crystal & space group & case & functional & surface energy σ [J m-2] \\
\hline
InZn₃Ag₃(103) surface & I4mm, #107 & - & r2SCAN & 0.84 \\
Rh₂H₃(10-10) surface & R-3c, #167 & - & r2SCAN & 0.95 \\
VMg₃O₄(121) surface & P2/c, #13 & - & r2SCAN+U & 1.17 \\
WTe(10-10) surface & P6₃/m, #176 & - & r2SCAN+rVV10 & 0.18 \\
InMg₂AgS₄(111) surface & Cmmm, #65 & - & r2SCAN & 0.62 \\
InAl5Sb6 & Cm & (010) surface & r2SCAN+rVV10 & 0.68 \\
beta-Y2Si2O7 & C2/m & (132) surface & r2SCAN & 1.25 \\
BeHgTe₂(110) surface & I-42d, #122 & - & r2SCAN & 0.26 \\
ThSi2-type barium digermanide(101) surface & - & - & r2SCAN & 0.61 \\
MgCs₂GeTe₄(11-2) surface & C2/c, #15 & - & r2SCAN+rVV10 & 0.25 \\
TlBiS₂ (thallium bismuth sulfide) & R-3m, #166 & (10-14) facet & r2SCAN+rVV10 & 0.38 \\
SnPo(331) surface & Fm-3m, #225 & - & r2SCAN+rVV10 & 0.41 \\
LiCo3Ni4Si14 & R3 & (3-1-24) surface, no spin & r2SCAN & 1.43 \\
La2GaGe2 & C2/m & (112) surface & r2SCAN & 0.82 \\
Si(CN₂)₂ (silicon dicarbodiimide) & Pn-3m, #224 & (110) facet & r2SCAN+rVV10 & 0.99 \\
AuBa₂P(010) surface & Cmcm, #63 & - & r2SCAN+rVV10 & 0.62 \\